DFT results

- La₆RhCo₂ (P3̄1m, no. 162), (101̄0)-oriented surface, 12.1-Å-thick slab: HSE06 work function 2.72 eV
- orthorhombic dicobalt silicide, (110)-oriented surface, 4.4-Å-thick slab: HSE06 work function 4.45 eV
- TiTaMo2 (Cmcm), (001) surface, 9.0 Å film: TM work function 4.68 eV
- Ag₇Cu₃ (P4mm, no. 99), (110)-oriented surface, 4.0-Å-thick slab: PBEsol work function 4.48 eV
- Hf₂NiAsP (P6₃/mmc, no. 194), (101̄0)-oriented surface, 6.5-Å-thick slab: HISS work function 4.02 eV
- Y₂Pd₆B (R3̄m, no. 166), (0001)-oriented surface, 9.3-Å-thick slab: PBEsol work function 4.43 eV
- Ni₃CuAl₂ (P4/mmm, no. 123), (110)-oriented surface, 6.1-Å-thick slab: HISS work function 5.00 eV
- CaSc₂Zn₉ (C2/m, no. 12), (100)-oriented surface, 12.8-Å-thick slab: HISS work function 3.93 eV
- InCrS₃, substitutional antimony on the sulfur site (SbS) (next to 1 Cr and 2 In) in a sheet, sublattice concentration 1/12: PBEsol (remark: doubtful) work function 5.47 eV
- Ca2Rh6B (Fm-3m), (111) surface, 18.7 Å film: LDA work function 4.27 eV
- RaMnSbF (P4/nmm, no. 129), (100)-oriented surface, 4.5-Å-thick slab: r2SCAN (remark: not the ground state) work function 3.20 eV
- Ca4LaSe5 (I4/mmm), (110) surface, 8.9 Å film: r2SCAN work function 2.31 eV